Calculated properties

crystal	system	theory	remark	result
one tungsten atom on an unsupported 1T-HfS₂ monolayer with two sulfur vacancies, one on each side, at the closest possible distance	-	RPBE on r2SCAN+rVV10 geometries	the same calculation in r2SCAN+rVV10 missed its lab check	−ΔE_ads at the most stable site, relative to the free atom 4.66 eV; saddle-point energy for passing through, measured from the free-atom limit -3.12 eV; most favorable site energy, adatom on the perfect sheet as reference -0.60 eV; energy difference between the penetration transition state and an adatom on the pristine sheet, positive if the transition state is higher 0.95 eV
rutile-phase TiO₂	single-domain I-4 phase at 0 K, (001) thin film with +2% in-plane biaxial strain, axes as in undistorted rutile, a ≤ b, strain held fixed	DFT (PBEsol)	the same calculation in r2SCAN+rVV10 missed its lab check; undoped rutile TiO2 comes out much too soft	mean zero-frequency dielectric permittivity ε(0) 196; through-thickness static relative permittivity 325; total (electronic + ionic) dielectric constant along a 132; static dielectric constant along b 132; static εr along c 325
Co-site Cu at the commensurate B20 CoSi(001)/TiN(111) heterointerface, Ti-terminated on the TiN side	1.15 nm² of interface per solute atom, surface cell ratio 6:15, relative rotation 0°, residual TiN strain 1.5% / -2.4%	r2SCAN meta-GGA	not checked against measurements; an idealized interface, with no sites tried inside the TiN; the host has moments that may be an artifact; the interface was relaxed in a higher electronic state	min E_seg vs. substitutional solute in bulk CoSi (E_seg < 0: segregation favored) -0.56 eV
triply charged cation [Fe(C₂H₉N₂)(OH)(H₂O)₄]³⁺ in water	octahedral, sextet, ligand bound by 1 amine N, protonated at amine N; ligand, in any protonation state: ethylenediamine	B3LYP-D4/C-PCM with 12 explicit outer waters	-	mean length of the Fe–N bonds to the ligand's amine donors 2.179 Å; average Fe–O(hydroxide) bond length 1.893 Å; average Fe–O distance to the coordinated water molecules 2.095 Å; number of solute–H···OH₂ hydrogen bonds to the outer waters 11; number of HOH···solute hydrogen bonds from the outer waters 3